formula  method  remark  electronic reaction energy [eV]  reaction free energy with each gas at 1 bar (200 °C) [eV]  reaction free energy with each gas at 1 bar (300 °C) [eV]  reaction free energy with each gas at 1 bar (400 °C) [eV]
reaction 5 TaF5(g) + 37/8 Si2Cl6(g) + 111/8 H2(g) → Ta5Si3(s) + 25/4 SiF4(g) + 111/4 HCl(g)  optB88-vdW//rev-vdW-DF2  this method missed its lab check, putting depositions too far uphill  13.14  6.53  5.15  3.79